[r²SCAN+rVV10] SiO₂(101) (α-cristobalite, 4.9 single silanols/nm²), band of the antisymmetric Si-O stretch of O bonded to La and two Si (mixed with the Si-O stretch of O bonded to La and Si; one mode per cell) at the reacting site before the step La-O-H* + Hf(NMe2)4 → La-O-Hf(NMe2)3* + HNMe2 (earlier: LaCp3 binds at O-H and loses Cp as CpH, then H2O replaces the grafted group's Cp with OH, releasing CpH (twice)), cell covering 1.6 square nanometres (remark: such values missed their lab check in r2SCAN+rVV10; other bonds also changed, which the equation doesn't show): harmonic wavenumber = 1050 cm-1, harmonic frequency of the deuterated isotopologue (D replacing H) = 1048 cm-1